DFT results

Formula, Space group, Theory, Remark, Enthalpy of formation [eV per atom]
Cd₆Se₃TeS₂, P31m, SG4, -, -0.50
GaInN₂, R3m, PBEsol, -, -0.21
In₂Li₂SeS₃, C2, r2SCAN+D4, doubtful: it includes the strain energy of another functional's geometry, -1.15
CsSbO2, C2/c, PBEsol, -, -1.54
Al₂In₂NP₃, P3m1, LDA, -, -0.35
Hf4ZrRh, P4/mmm, HSE06, -, -0.31
Ti₃Si₄C₇, R3m, MACE-MPA-0 (machine-learned potential), -, -0.14
TaInSe2, P-6m2, SCAN+rVV10, -, -0.68
Ag₅YBa₂S₆, C2/m, PBEsol, -, -1.10
Au₂KP₂, I4/mmm, r²SCAN, -, -0.19
AuZrCaLi, F4̄3m, r²SCAN, -, -0.18
ZrSe₂Cl₂, C2/m, r²SCAN, doubtful: it includes the strain energy of another functional's geometry, -1.54
CrPbF₆, R3̄, optB86b-vdW, doubtful: it includes the strain energy of another functional's geometry, -2.53
Ca₂Au₂AsBi, P3m1, PBEsol+D3, -, -0.79
La6P4TeSe, C2/m, r2SCAN+SOC, -, -1.95
AlAu₅, P4/mmm, HSE06, doubtful: it relaxed to a cell whose proportions differ from the given one's by over 8%, -0.14
Ni₂Ge₂STe₃, R3m, optB88-vdW, doubtful: it includes the strain energy of another functional's geometry, -0.13
L10 PdPt, -, AM05, -, -0.03
Hf2Zn, I4/mmm, LDA, -, -0.18
RuRh4Ti5, P4/mmm, PET-OMat-S (machine-learned potential), -, -0.73
Cs2CaCl2I2, I4/mmm, PET-OMat-S (machine-learned potential), -, -2.08
Bi₂NbTa, Pmm2, r2SCAN+SOC, -, 0.44
Sb₄Se₃Te₃, Cm, rVV10, -, -0.20
B₄N₂PAs, P3m1, rSCAN, -, -0.10